Simulation summary

Formula, Space group, Case, Theory, Remark, Result
Al6 Mn5, "Immm, #71", -, HSE12s, doubtful: it relaxed to a cell whose proportions differ from the given one's by over 8%, volume 16.6 Å³/atom
O8 P2 Rb1 Ta1, "C2/m, #12", -, DFT-PBEsol, doubtful, conduction-band effective mass 1.19 mₑ
Cd1 S1 Se1 Sr1, "R3m, #160", -, RPA@r2SCAN, doubtful: it includes the strain energy of another functional's geometry, E_f -1.54 eV/atom
Li3NbS2Se2, Cmm2, "+1.6% biaxial strain in the (100) plane, other dimensions held", DFT-HSE06, -, calculated smallest valence-to-conduction band gap at the same k-point 3.761 eV
O4 Ti1 V1, "Pmc2₁, #26", -, DFT-PBEsol, -, density of electronic states g(E) within roughly 0.4 eV on either side of the Fermi level 0.424 states/eV per atom; spin polarisation of the electronic states near the Fermi level 76.99 %; largest on-site spin moment 0.766 μB
Fe1 Ga1 Mn2, "P4/mmm, #123", -, PBEsol+SOC, -, density of electronic states g(E) within roughly 0.2 eV on either side of the Fermi level 0.825 states/eV per atom; largest on-site spin moment 1.913 μB; maximum absolute site-resolved orbital moment m_orb 0.043 μB
Cu1 Ga3 Sc2, "P3m1, #156", -, DFT-HSE06, -, B0 91 GPa
Bi2 In3 P1, "P4/mmm, #123", -, DFT-PBEsol, without LO-TO splitting, highest-frequency Γ mode without LO–TO splitting 123 1/cm
Lu1 O7 Si2 Y1, "C2, #5", -, mBJ, -, hole eff. mass (directional harmonic avg.) 3.876 mₑ
Co2 In2 Ni1, "R3m, #160", -, DFT-r2SCAN, -, E_f 0.16 eV/atom
S1 Sn2 Te3, "P3̄m1, #164", -, rev-vdW-DF2, -, density of electronic states g(E) within roughly 0.4 eV on either side of the Fermi level 0.522 states/eV per atom
Pt1 Si1 Ta1, "P6̄2m, #189", -, BLYP, -, E_f -0.47 eV/atom
Pb4 Se3 Sn1 Te2, "R3̄m, #166", -, DFT-r2SCAN, -, volume 31.1 Å³/atom
Al2 La1 Pd4, "I4/mmm, #139", -, BEEF-vdW, -, volume 18.0 Å³/atom
S5 Se1 V2 Zr1, "Cm, #8", -, r2SCAN+rVV10, -, total magnetic moment per atom 0.23 μ_B/atom
Ag2 Ca3 Ir2 N2 Sr1, "Pmma, #51", -, WC, -, density of electronic states g(E) within roughly 0.4 eV on either side of the Fermi level 0.383 states/eV per atom